Computed values

DFT (PBEsol) predicts that TiTaMn2 (Fm-3m, #225) has a shear modulus μ of 96 GPa and an E of 252 GPa.
DFT (r2SCAN) gives SiB2O5 (Cmc21, #36) a shear modulus μ of 115 GPa and an E of 274 GPa.
DFT (r2SCAN) predicts that V9Cr3Cu3Ga4SiC4 (R3, #146) (treated as non-magnetic) has a shear modulus μ of 133 GPa and an E of 332 GPa.
DFT (r2SCAN) predicts that YPt (Cmcm) has a shear modulus μ of 34 GPa and an E of 93 GPa.
DFT (r2SCAN) predicts that Co2TiIn (Pmma, #51) has a shear modulus μ of 60 GPa and an E of 155 GPa.
DFT (r2SCAN) gives Lu3InC (P63/mmc, #194) a shear modulus μ of 38.3 GPa and an E of 96 GPa.
DFT (r2SCAN) gives Zr4CoPd4Pb4 (P-42m, #111) a shear modulus μ of 44 GPa and an E of 119 GPa.
r²SCAN+U+rVV10 gives WO2Cl2 (Pmc21) a shear modulus μ of 19 GPa and an E of 47 GPa.
r²SCAN+U gives Li3Mn8O16 (Pm, #6) a shear modulus μ of 62 GPa and an E of 161 GPa.
DFT (r2SCAN) predicts that CoPdGe (Cmcm) has a shear modulus μ of 50 GPa and an E of 137 GPa.
DFT (r2SCAN) predicts that NiPt2Zn (P4/mmm, #123) has a shear modulus μ of 78 GPa and an E of 208 GPa.
DFT (r2SCAN) predicts that ZrTiMnFe3 (R3m) has a shear modulus μ of 85 GPa and an E of 211 GPa.
DFT (r2SCAN) predicts that Sc4Pt7Ge6 (Im-3m, #229) has a shear modulus μ of 56 GPa and an E of 151 GPa.
DFT (r2SCAN) gives TiTa2VCr5 (Imm2) a shear modulus μ of 94 GPa and an E of 248 GPa.
r²SCAN+U gives MnO2 (Pbcn, #60) a shear modulus μ of 145 GPa and an E of 359 GPa.
DFT (r2SCAN) gives Mn3IrCu4 (R-3m, #166) a shear modulus μ of 72 GPa and an E of 185 GPa.
DFT (r2SCAN) predicts that Be4NiO5 (Pmn21, #31) has a shear modulus μ of 143 GPa and an E of 352 GPa.
DFT (r2SCAN) gives TiRuO4 (I41md, #109) a shear modulus μ of 99 GPa and an E of 263 GPa.
DFT (r2SCAN) predicts that NaCa6Mn7Te14 (P-3, #147) has a shear modulus μ of 20 GPa and an E of 53 GPa.
DFT (r2SCAN) gives ScRh2 (Fd-3m, #227) a shear modulus μ of 81 GPa and an E of 213 GPa.
DFT (r2SCAN) gives Ca3Ti2VN6 (P21/m, #11) a shear modulus μ of 62 GPa and an E of 161 GPa.
DFT (r2SCAN) predicts that Ta6IrAu (Pm-3) has a shear modulus μ of 111 GPa and an E of 288 GPa.
r²SCAN+rVV10 gives SrCaAu2As2 (Pmma) a shear modulus μ of 35 GPa and an E of 90 GPa.
DFT (r2SCAN) predicts that Pt2Cr3O7 (P3) has a shear modulus μ of 91 GPa and an E of 239 GPa.
DFT (r2SCAN) gives Ti4B2C3 (P-3m1, #164) (treated as non-magnetic) a shear modulus μ of 216 GPa and an E of 506 GPa.
DFT (r2SCAN) gives MgMn3Ni4 (Im-3m, #229) a shear modulus μ of 83 GPa and an E of 209 GPa.
DFT (r2SCAN) predicts that YCrCoSi2 (P4/nmm, #129) has a shear modulus μ of 92 GPa and an E of 222 GPa.
DFT (r2SCAN) predicts that TaMn7Ni8As8 (Pmm2, #25) has a shear modulus μ of 53 GPa and an E of 139 GPa.
DFT (r2SCAN) predicts that Li2Ti3Bi2Te2 (P-3m1, #164) has a shear modulus μ of 27 GPa and an E of 68 GPa.
DFT (r2SCAN) predicts that CoPdGa3 (P3m1, #156) has a shear modulus μ of 61 GPa and an E of 160 GPa.
DFT (r2SCAN) gives LiSiBO4 (Pc) a shear modulus μ of 78 GPa and an E of 186 GPa.
DFT (PBEsol) gives Zr2TiCo3NiSn3 (P3m1, #156) a shear modulus μ of 71 GPa and an E of 184 GPa.